DFT results

Q: What does r2SCAN+rVV10 give for initially bare Ge(100), with buckled dimers (p(2×2)), after adsorbing 4.7 Br per nm² (1.28 nm² cell)?
A: The mean net atomic charge (Bader) of added Br with 1 Ge neighbors is -0.43 e and the mean Br-Ge bond distance for added Br coordinated to 1 Ge is 2.315 Å.

Q: What does HSE06-D3(BJ)//r2SCAN+rVV10 give for the reaction O-Sn(NMe2)3* + H2O → O-Sn(NMe2)2(OH)* + HNMe2 (co-reactant's ligand exchange; following O-H* + Sn(NMe2)4 → O-Sn(NMe2)3* + HNMe2; the grafted Sn is bonded to one O of the surface) on low-cristobalite SiO2(101) with 4.9 single silanol groups per square nanometre (cell cross-section 1.63 nm² parallel to the surface) (remark: not checked against measurements)?
A: The adsorption energy before reaction, E(adsorbed) − E(separated) is -0.73 eV, the energy change on going from the separated reactants to the separated products is -0.04 eV, the reaction energy from separated reactants to separated products, best site found is -0.24 eV, the reaction energy ΔE, separated reactants → adsorbed products (before desorption) is -0.68 eV and the energy required to desorb the gaseous product is 0.64 eV.

Q: What does PBE0-D3(BJ) give for the gas-phase reaction TaCl4(OiPr) → TaCl3(OiPr) + Cl?
A: The bond dissociation energy at 298 K (as an enthalpy) is 379.2 kJ mol⁻¹ and the ΔS_rxn at 298 K and 1 bar is 150 J/(mol K).

Q: What does PBE0-D3(BJ) give for the gas-phase reaction Hf(vinyl)(NMe2)3 → Hf(NMe2)3 + vinyl?
A: The Hf-C internuclear distance to the outgoing ligand in the undissociated reactant is 2.234 Å, the total Wiberg-Mayer bond order to the leaving ligand is 0.76, the relaxed force constant of the bond that breaks is 186 N/m, the Bader fragment charge of the leaving ligand before dissociation is -0.63 e and the non-ZPE-corrected dissociation energy to fragments in their unrelaxed geometries is 405 kJ mol⁻¹.

Task: estimate the B3LYP-D4/C-PCM result for the third transition state for cleavage of the Ge–Si bond in the SiGe cluster model Ge(SiH3)(OH)2-SiH3 by NH2O⁻ in aqueous solution (3 further explicit waters, etchant at 1 mol/L, associative path; at this point: H transfer).
Answer: r(Ge–Si_leaving) 4.096 Å and magnitude of the imaginary vibrational frequency 1106 cm^-1

Task: estimate the HSE06 on r2SCAN geometries result for an O atom (neighbours Ga at 1.92 Å (which has 6 O), In at 2.05 Å (5 O), Zn at 2.10 Å (5 O), In at 2.34 Å (5 O); 3.54 Å from the defect) at an O vacancy (charge +1; the missing O was bonded to 3 In and 1 Ga; nearest metals In at 2.1 Å, In at 2.3 Å, Ga at 2.7 Å, In at 2.8 Å and In at 3.6 Å) in a-InGaZnO4 model prepared by cooling at 270 K/ps (remark: a learned potential made the glass; it may ionize in a larger cell; this form is never the stable one in HSE06).
Answer: s-orbital spin population in the atom's PAW sphere 0.006 electrons and np↑ − np↓ within the atomic PAW sphere 0.039 electrons

Q: What does PBE0-D3(BJ)//ωB97X-D3(BJ) give for gaseous IrCp(chd) (name: (1,3-cyclohexadiene)(cyclopentadienyl)iridium) (remark: not checked against measurements)?
A: The ionization energy without geometry relaxation is 7.14 eV and the ionization energy (adiabatic) is 6.69 eV.

Task: estimate the r2SCAN+rVV10 result for ZnO:Mg (16.7 cat%), layered hexagonal structure with the layers fixed flat (εxx = εyy = +1% referred to the wurtzite phase's (0001) plane, one SQS realization, Zn40Mg8O48) (remark: not checked against measurements).
Answer: energy relative to the wurtzite film 172.3 meV per formula unit

Q: What does r2SCAN+rVV10 give for an unsupported (101) nanosheet comprising 7 cationic layers of orthorhombic Pca21-ZrO2 (polar axis [001], no adsorbates) (remark: not checked against measurements; it may have no barrier to the lower form; only metastable)?
A: The mean bond distance from O to its 2 nearest-neighbor cations at the surface the polarization points away from is 2.00 Å, the mean net atomic charge from Bader analysis for oxygen bonded to 2 cations on the face at the negative end of the polarisation is -1.24 e, the mean bond distance from O to its 3 nearest-neighbor cations at the surface the polarization points away from is 2.14 Å and the mean net atomic charge from Bader analysis for oxygen bonded to 3 cations on the face at the negative end of the polarisation is -1.31 e.

Task: estimate the PBEsol on HSE06 geometries result for P on N's site in β-Si3N4 [P63/m] (charge -1, spin 1/2, on the N site with 3 Si at a mean 1.74 Å, about C1 symmetry, nucleus: N with 3 Si at 1.70 to 1.76 Å, 1.76 Å from the atom with the most spin) (remark: this charge is never the stable one).
Answer: ¹⁴N isotropic hyperfine coupling constant 48.7 MHz, axial part b of the ¹⁴N hyperfine interaction (A∥ = a_iso + 2b) 1.47 MHz, ¹⁴N quadrupole coupling constant e²qQ/h -2.18 MHz and net spin within the atom's Voronoi cell 0.054 electrons

Task: estimate the ωB97M-V//ωB97X-D3(BJ) result for gaseous AlH(OH2) (name: aquahydridoaluminium) (remark: a structure keeps a stray imaginary mode).
Answer: weight of Al-centered 3s orbitals in the vertical-ionization hole orbital 39 %, weight of Al-centered 3p orbitals in the vertical-ionization hole orbital 36 %, weight of H-centered 1s orbitals in the vertical-ionization hole orbital 20 %, vacated-MO fraction outside the free atoms' occupied AO shells (vertical ionization) 5 % and RMS radius of the vertically ionized orbital 1.8 Å

Task: estimate the r2SCAN+rVV10//rev-vdW-DF2 result for the reaction CO* → C* + O* on Al/Ni-terminated NiAl(110) precovered with 4.3 CO per nm² (0.94 nm² of surface per periodic cell) (remark: the same calculation in rev-vdW-DF2 missed its lab check on clean surfaces' barriers).
Answer: forward activation barrier from the adsorbed reactant 1.61 eV, reverse activation energy relative to the separately adsorbed products 2.19 eV, ETS − E(gas-phase reactant) 0.19 eV and ΔEa,app (covered − clean), with gas-phase reference states 0.08 eV